{"formula": "SiBr₂ (silicon(II) bromide)", "sg": "Cmcm", "xc": "r2SCAN+rVV10", "crystallographic density Dx [g/cm3]": 3.17, "energy of cohesion [eV atom⁻¹]": 3.28}
{"formula": "CsNa2Au3P2", "sg": "R-3m", "xc": "optB86b-vdW", "crystallographic density Dx [g/cm3]": 7.05, "energy relative to competing phases [meV/atom]": 26}
{"formula": "SnAlLa", "sg": "P6̄m2", "xc": "r2SCAN", "crystallographic density Dx [g/cm3]": 5.88, "energy relative to competing phases [meV/atom]": 12, "energy of cohesion [eV atom⁻¹]": 4.27, "N(EF) [per eV per atom]": 0.17}
{"formula": "RbAs₄O₆Br", "sg": "F4̄3m", "xc": "r2SCAN+rVV10", "crystallographic density Dx [g/cm3]": 3.85, "energy relative to competing phases [meV/atom]": 156, "energy of cohesion [eV atom⁻¹]": 3.93}
{"formula": "Ca3Sn12(BO3)10", "sg": "P-1", "xc": "r2SCAN", "crystallographic density Dx [g/cm3]": 4.00, "energy relative to competing phases [meV/atom]": 50, "energy of cohesion [eV atom⁻¹]": 5.66}
{"formula": "GaNi₄Ce", "sg": "Cmmm", "xc": "r2SCAN", "crystallographic density Dx [g/cm3]": 8.81, "energy relative to competing phases [meV/atom]": -21, "energy of cohesion [eV atom⁻¹]": 4.68, "N(EF) [per eV per atom]": 0.90}
{"formula": "ZnBeLi₂As₂", "sg": "P4̄m2", "xc": "r2SCAN", "crystallographic density Dx [g/cm3]": 4.12, "energy relative to competing phases [meV/atom]": 77, "energy of cohesion [eV atom⁻¹]": 2.89}
{"formula": "LaGeBi", "sg": "Cmcm", "xc": "PBE", "crystallographic density Dx [g/cm3]": 8.06, "energy relative to competing phases [meV/atom]": -13, "energy of cohesion [eV atom⁻¹]": 4.22, "N(EF) [per eV per atom]": 0.34}